Calculated properties

We ran r2SCAN on a chemically disordered alloy of CuAl₀.₅B₀.₅Se₂ [I4̄2d, No. 122] and found that its mixing energy is 25.3 meV/atom, its interaction parameter is 0.405 eV per shared site, its density is 5.21 g/cm³ and its volume above Vegard's law is 0.0 %. We ran r2SCAN+rVV10 on a chemically disordered alloy of In₀.₇₅Mo₀.₂₅P [F4̄3m, No. 216] and found that its mixing energy is 92.6 meV/atom, its interaction parameter is 0.988 eV per shared site, its density is 4.83 g/cm³ and its volume above Vegard's law is 0.9 %. When a chemically disordered alloy of Co₀.₄₉₂Rh₀.₅₀₈ [Fm3̄m, No. 225] is calculated with r2SCAN, the mixing energy is 43.5 meV/atom, the interaction parameter is 0.174 eV per shared site, the net spin moment is 1.37 μB/atom, the density is 10.67 g/cm³ and the volume above Vegard's law is 3.3 %. We ran r2SCAN+U on a chemically disordered alloy of Sr₃V₁.₂₅Ti₀.₇₅O₇ [I4/mmm, No. 139] and found that its mixing energy is -3.4 meV/atom, its interaction parameter is -0.086 eV per shared site, its density is 5.16 g/cm³ and its volume above Vegard's law is 0.0 %. When a chemically disordered alloy of Al₀.₇₅Zr₀.₂₅B₂ [P6/mmm, No. 191] is calculated with r2SCAN, the mixing energy is 69.5 meV/atom, the interaction parameter is 1.112 eV per shared site, the density is 3.96 g/cm³ and the volume above Vegard's law is 1.6 %. When a chemically disordered alloy of Al₀.₅Zr₀.₅B₂ [P6/mmm, No. 191] is calculated with r2SCAN, the mixing energy is 79.8 meV/atom, the interaction parameter is 0.957 eV per shared site, the density is 4.70 g/cm³ and the volume above Vegard's law is 1.8 %. We ran r2SCAN on a chemically disordered alloy of Mg₀.₄₉₂Ca₀.₅₀₈S [Fm3̄m, No. 225] and found that its mixing energy is 42.8 meV/atom, its interaction parameter is 0.343 eV per shared site, its density is 2.62 g/cm³ and its volume above Vegard's law is 0.7 %. We ran r2SCAN+rVV10 on a chemically disordered alloy of BiSbS₃ [Pnma, No. 62] and found that its mixing energy is 0.4 meV/atom, its interaction parameter is 0.004 eV per shared site, its density is 5.68 g/cm³ and its volume above Vegard's law is 0.2 %. We ran r2SCAN+U on a chemically disordered alloy of GdTi₀.₅Al₀.₅O₃ [Pnma, No. 62] and found that its mixing energy is 18.9 meV/atom, its interaction parameter is 0.378 eV per shared site, its net spin moment is 1.30 μB/atom, its density is 7.21 g/cm³ and its volume above Vegard's law is 0.7 %. We ran r2SCAN on a chemically disordered alloy of Y₅Ge₀.₇₅In₂.₂₅ [P6₃/mcm, No. 193] and found that its mixing energy is 3.6 meV/atom, its interaction parameter is 0.052 eV per shared site, its density is 5.55 g/cm³ and its volume above Vegard's law is 0.0 %. When a chemically disordered alloy of Cu₁.₅In₀.₅O [Pn3̄m, No. 224] is calculated with r2SCAN (remark: The cell didn't keep the structure that is given, since its atoms moved up to 1.4 Å from their sites, so its values are those of a distorted form), the mixing energy is -38.3 meV/atom, the interaction parameter is -0.306 eV per shared site, the density is 6.41 g/cm³ and the volume above Vegard's law is 0.1 %. We ran r2SCAN on a chemically disordered alloy of Cu₂Cd₀.₅Mn₀.₅GeS₄ [Pmn2₁, No. 31] and found that its mixing energy is 1.3 meV/atom, its interaction parameter is 0.041 eV per shared site, its net spin moment is 0.00 μB/atom, its density is 4.40 g/cm³ and its volume above Vegard's law is 0.0 %. When a random alloy of Mg0.375Zn0.625Se [P63mc] is calculated with r2SCAN+rVV10, the mixing energy is 13.2 meV/atom, the interaction parameter is 0.113 eV per shared site, the density is 4.50 g/cm³ and the volume above Vegard's law is 0.0 %. When a chemically disordered alloy of Pb₀.₇₃₃Sc₀.₂₆₇Se [Fm3̄m, No. 225] is calculated with r2SCAN+rVV10 (remark: The cell didn't keep the structure that is given, since its atoms moved up to 1.1 Å from their sites and it was strained by 9%, so its values are those of a distorted form), the mixing energy is 26.6 meV/atom, the interaction parameter is 0.272 eV per shared site, the density is 7.24 g/cm³ and the volume above Vegard's law is 7.1 %. We ran r2SCAN on a chemically disordered alloy of Sc₀.₃₅In₀.₆₅NbO₄ [P2/c, No. 13] and found that its mixing energy is 2.3 meV/atom, its interaction parameter is 0.060 eV per shared site, its density is 5.73 g/cm³ and its volume above Vegard's law is 0.0 %. When a random alloy of Ca2Ru1.5Sb0.5O7 [Fd-3m] is calculated with r2SCAN, the mixing energy is 9.8 meV/atom, the interaction parameter is 0.286 eV per shared site, the density is 5.01 g/cm³ and the volume above Vegard's law is 0.2 %.